Computed values

Al3In5N8 (space group P3m1) | r²SCAN | computed smallest direct gap: 0.900 eV
TiSi2C3 (space group P3m1) | GGA-PBEsol | computed band gap: 0.0 eV
GeSi2N4 (space group Pm), -2% biaxial strain in the (100) plane | GFN1-xTB (tight binding) | computed band gap: 4.0 eV
In (indium) (space group P6/mmm) | RPBE | density of states within about 0.2 eV of the Fermi level: 0.513 states/eV per atom
Hg2AsCl (space group P3m1) | GGA-PBEsol | formation energy: -0.1 eV/atom
FeCo2CSn (space group P4/mmm) | GGA-PBEsol | computed band gap: 0.0 eV
antifluorite dimagnesium carbide | GGA-PBEsol (remark: without LO-TO splitting) | highest zone-center phonon: 405 cm-1
WMoO6 (space group P4mm), -0.75% biaxial strain in the (001) plane | GGA-PBE (remark: doubtful) | lattice constant c: 4.110 Å | shortest distance from O to its first shell of neighbours: 1.711 Å | strain normal to the (001) plane: 1.074 %
CoIr3 (space group Cmmm), +1.5% biaxial strain in the (001) plane | GGA-PBEsol | longest distance from Co to its first shell of neighbours: 2.694 Å | strain normal to the (001) plane: -0.766 %
Al3SbAs2 (space group P3m1) | GGA-PBE | lattice constant a: 4.171 Å | lattice constant c: 10.23 Å | density: 3.797 g/cm³ | mean distance to the nearest neighbour: 2.515 Å | shortest distance from As to its first shell of neighbours: 2.483 Å | longest distance from As to its first shell of neighbours: 2.530 Å
Au2NiO4 (space group I41/a), +0.5% biaxial strain in the (001) plane | GGA-PBE | energy relative to the unstrained cell: 0.439 meV/atom | mean in-plane stress, positive in tension: 1.229 GPa
Ca2HfPtO6 (space group C2/m) | GGA-PBEsol | volume: 12 Å³/atom